Computed values

Formula  Symmetry  System  Functional  Remark  Result
gas-phase reaction Al(iPr-amd)(C2H5)2 → AlH(iPr-amd)(C2H5) + C2H4  -  iPr-amd: N,N'-diisopropylacetamidinate  RPBE//PBE0-D3(BJ)  the same calculation in ωB97M-V missed its lab check  298 K enthalpy of reaction 89.9 kJ/mol
amorphous Ga-Zn oxide (Ga:Zn = 1:5)  -  O atom (bonded to 1 Ga and 2 Zn; 3.01 Å from the defect) at an O vacancy (charge +2; the missing O was bonded to 4 Zn; nearest metals Zn at 2.4 Å, Zn at 2.5 Å, Zn at 2.5 Å, Zn at 2.7 Å and Zn at 3.6 Å)  DFT (r2SCAN)  such values missed their lab check; a learned potential made the glass  nuclear quadrupole coupling constant C_Q of ¹⁷O -3.65 MHz; asymmetry parameter η of the electric field gradient tensor 0.69
a-AlN  -  one Ne atom, in a ring of 4 Al and 4 N atoms at the bottleneck of a single cell, with a closest contact of 2.04 Å (Ne–Al), centered 1.68 Å from the nearest atom in the unperturbed amorphous structure  r2SCAN+rVV10  a learned potential made the glass; bonds of the glass change  hop distance over the barrier 3.5 Å; Δr_max of the glass atoms (initial to final state of the jump) 0.5 Å; single-hop migration barrier from the shallower site (coarser settings) 1.08 eV; diffusion barrier of that individual hop from its more stable site, with coarser settings 2.07 eV
surface reaction WCl6* + Zn* ⟶ WCl5* + ZnCl* on the W(110) slab  -  -  optB88-vdW//rev-vdW-DF2  the same calculation in rev-vdW-DF2 missed its lab check; only an estimate, as no saddle converged; the top lies below the separated reactants or products  activation barrier from reactants adsorbed at infinite separation -0.04 eV
baddeleyite-type HfO2  -  substitutional chromium impurity at the hafnium site (Cr_Hf), charge +1, spin 1/2, about C1 symmetry, nucleus: Hf with 7 O at 2.05 to 2.28 Å, 3.32 Å from the atom with the most spin  r2SCAN on HSE06 geometries  hardly checked against measurements for such a metal; the isotropic part lacks core polarization  isotropic component of the ¹⁷⁷Hf hyperfine tensor 14.2 MHz; ¹⁷⁷Hf anisotropic hyperfine parameter b (A∥ = a + 2b) 0.84 MHz
CH3CH2I(ads) on Co(0001)  -  -  RPBE//rev-vdW-DF2  the same calculation in rev-vdW-DF2 missed its lab check  chemisorption or physisorption energy (negative if bound) -0.15 eV; formation energy relative to CH4(g), HI(g) and H2(g) 1.32 eV
amorphous indium gallium zinc oxide with an atomic ratio of In:Ga:Zn = 2:3:1  -  O atom (bonded to 1 In and 2 Ga; 2.83 Å from the defect) at an O vacancy holding one H (charge +1; as H on metal; the missing O was bonded to 1 In and 2 Ga; nearest metals Ga at 1.7 Å, In at 2.0 Å, Ga at 2.8 Å, Ga at 2.9 Å and Ga at 3.3 Å)  DFT (r2SCAN)  such values missed their lab check; a learned potential made the glass  nuclear quadrupole coupling constant C_Q of ¹⁷O -6.29 MHz; asymmetry parameter η of the electric field gradient tensor 0.83
TiCl4 on TiN(111) with θ(O) = 1 ML in the next N lattice positions and θ(H) = 1/3 ML on top of the O  -  non-dissociative adsorption, θ = 1.08 nm⁻²  r2SCAN+rVV10  an idealized termination  Q_Bader(adsorbate), net -0.18 e; work function change upon adsorption 2.11 eV
hydroxylated (0001) surface of α-Al2O3 with a bridging OH density of 15.3 nm⁻²  -  B atom (bonded to 3 H, and to O of the surface) of intact adsorbed BH3, θ = 0.73 nm⁻²  HSE06 ΔSCF on r2SCAN+rVV10 geometries  its lab check passed, but had no case like this  B 1s XPS peak position on a binding-energy scale zeroed at the adsorbate-free surface's vacuum level and calibrated with one measured line 193.08 eV
reaction hfac* → CF3CCHC(CF3)O* + O* on Al-terminated θ-CuAl2(001)  -  hfac: hexafluoroacetylacetonate  r2SCAN+rVV10//rev-vdW-DF2  not checked against measurements; the surface itself rearranges  ΔrE for separately adsorbed species -1.44 eV
an O vacancy in amorphous In-Ga-Zn oxide (In:Ga:Zn = 1:3:6)  -  -  HISS  a learned potential made the glass; not checked against measurements; some of its traps are shallow in r2SCAN, and may ionise in a larger cell  std. dev. of the charge-state transition level ε(+2/0) over sites 0.37 eV; spread (1σ) of the +2/0 defect transition level over sites, once any downhill hop has occurred in each charge state 0.36 eV; standard deviation over sites of the +2/0 transition level, both charges at one site 0.35 eV
polar orthorhombic ZrO2 with Si substituting for 3.12% of the cations  -  fully relaxed Zr31SiO64 supercell, one special quasi-random structure  r2SCAN+rVV10  -  average AIM (Bader) charge of Si 3.28 e; average AIM (Bader) charge of Zr 2.69 e; average AIM (Bader) charge of O -1.35 e
HfCp(NMe2)3 adsorbed on bare CoSi2(111), ending in a Si-Co-Si trilayer  -  non-dissociative adsorption, θ = 0.91 nm⁻²  r2SCAN+rVV10  -  Q_Bader(adsorbate), net -0.72 e; work function change upon adsorption -2.13 eV
amorphous indium gallium zinc oxide with an atomic ratio of In:Ga:Zn = 1:1:2  -  O atom (neighbours Ga at 1.87 Å (which has 4 O), Zn at 2.01 Å (4 O), Ga at 2.15 Å (5 O), In at 2.22 Å (5 O)), quenched sample no. 3, free of defects, convolved with a 1 eV broadening function, energies calibrated on the observed peak of ZnO  LAK with a full core hole on r2SCAN geometries  not checked against measurements; a learned potential made the glass  cross section at the 1st of 3 maxima in the O K-edge NEXAFS spectrum 1.00 Mb; cross section at the 2nd of 3 maxima in the O K-edge NEXAFS 0.98 Mb; O K-edge XANES peak cross-section (peak 3 of 3) 0.96 Mb
amorphous indium gallium zinc oxide with an atomic ratio of In:Ga:Zn = 1:3:2  -  Zn atom (bonded to 4 O; 3.48 Å from the defect) at an O vacancy (charge 0; the missing O was bonded to 3 In and 1 Ga; nearest metals Ga at 1.7 Å, In at 2.2 Å, In at 2.5 Å, In at 2.6 Å and Zn at 3.1 Å)  LAK on r2SCAN geometries  such values missed their lab check; a learned potential made the glass  C_Q(⁶⁷Zn) 28.1 MHz
gaseous MoI3  -  name: molybdenum triiodide  ωB97X-D3(BJ)  -  Mo–I distance (center to ligand) 2.549 Å; θ(I–Mo–I) 120 deg
gaseous RuHCl2⁻  -  triplet, anion of: dichlorohydridoruthenium  PBE0-D3(BJ)//ωB97X-D3(BJ)  the singlet is spin-contaminated, so the true gap is probably about twice this  singlet–triplet electronic energy gap (ES − ET) 0.33 eV
incoming N atom adsorbed on Ir(111) with 3.9 C per nm² already on the surface  -  surface cell area 1.03 nm²  rev-vdW-DF2  the search may have missed a lower arrangement of the layer  adsorbate net charge from Bader charge analysis -0.70 e; adsorption-induced work function change 0.09 eV; wavenumber of the stiffest harmonic adsorbate mode 585 1/cm
stack of monoclinic HfO2(010) between Mo(110) electrodes with 5.6 more O per nm²  -  interface #2  DFT-PBEsol  one small model of the interface; the same calculation in HSE06 failed its lab check on electron barriers  ΦB,p at the metal/oxide interface 3.03 eV
cluster of 5 tungsten atoms on the (101) face of α-cristobalite SiO2 bearing 4.9 NH2 groups per square nanometer  -  most stable horizontal arrangement  r2SCAN+rVV10  may include a change of the surface itself; the surface is metastable, as it has a lower form  min. d(W–W), intracluster 2.24 Å; shortest distance to a surface N atom 2.25 Å; net atomic charge summed over the cluster, Bader method 0.16 e; cluster net spin magnetic moment from Hirshfeld analysis 3.6 Bohr magnetons; binding energy of the cluster to the surface, relative to the free cluster in the same frozen geometry (positive if bound) 2.89 eV
cubic Ta  Im-3m, cubic  Mn substituting for Ta at the (112) coherent twin boundary, laterally displaced from the ideal structure  DFT (r2SCAN)  not checked against measurements; the reference site may not be converged  E_seg at the site nearest the fault plane, negative for binding -0.063 eV
C36 Laves phase TiCr2  -  geometry optimized at the r²SCAN level  HSE06 + Boltzmann transport with a constant mean free path  not checked against measurements  transverse ordinary magnetoresistance Δρ/ρ0 (three-axis mean, B × mean free path = 100 T·nm) 2.1 %; transverse ordinary magnetoresistance Δρ/ρ0 (three-axis mean, B × mean free path = 1000 T·nm) 41 %; ordinary (orbital) longitudinal magnetoresistance averaged over three axes at a field–mean-free-path product of 100 T nm 0.65 %; ordinary (orbital) longitudinal magnetoresistance averaged over three axes at a field–mean-free-path product of 1000 T nm 9.0 %
silicon-doped GaAs (F-43m) with a dopant concentration of 6.9×10²⁰ atoms/cm³ (3.12% of the gallium replaced)  -  periodic dopants in the neutral charge state, lattice vectors of the r2SCAN-relaxed undoped host, spin-orbit effects omitted  DFT (r2SCAN)  not checked against measurements  electron–dopant scattering potential (rms matrix element × cell volume) for states 0.96 Å⁻¹ apart and 0.42 eV from the band edge 70 eV Å³
gas-phase dissociation GeMe2(vinyl) → GeMe(vinyl) + CH3  -  -  ωB97M-V//ωB97X-D3(BJ)  not checked against measurements  BDE at 0 K 1.94 eV